Computed values

| Compound | Symmetry | Case | Theory | Bulk modulus [GPa] |
|---|---|---|---|---|
| Sn3Zn2CdSe3Te3 | P31m | - | PET-MAD-S 1.6 (machine-learned potential) | 39 |
| MgHg2Zn2Se5 | R3m | - | PBEsol | 54 |
| Mg2ZnHgTe4 | Aem2 | - | PET-MAD-S 1.6 (machine-learned potential) | 39 |
| ZrCo3Ge2Si2 | Pm | - | MACE-MPA-0 (machine-learned potential) | 134 |
| Cs2NaScCl6 double perovskite | Fm-3m | on the lattice of Cs2NaTbCl6 | PET-OMat-S (machine-learned potential) | 12 |
| CaLaFe4Ge4 | P4/mmm | - | PBEsol | 113 |
| IrTeBr | Pmmn | - | rVV10 | 41 |
| TiW2TaC4 | P2/m | - | PET-OMat-S (machine-learned potential) | 315 |
| Ti5Mg3 | Cmmm | - | PET-MAD-S 1.6 (machine-learned potential) | 77 |
| K2NiF4-type K2MnF4 | - | - | SevenNet-0 (machine-learned potential) | 36 |
| Co3Si | Pm-3m | - | PBEsol | 264 |
| LuCu6Se8 | Fm-3m | - | PBEsol | 61 |
| Sr2MgPb3 | Cm | - | MACE-MPA-0 (machine-learned potential) | 26 |
| Ba2Y2O5 | P4/mmm | - | SevenNet-0 (machine-learned potential) | 94 |
| CdZn3S3Te | R3m | - | PET-OMat-S (machine-learned potential) | 56 |
| La4PTe2Se | P2/m | - | MACE-MPA-0 (machine-learned potential) | 58 |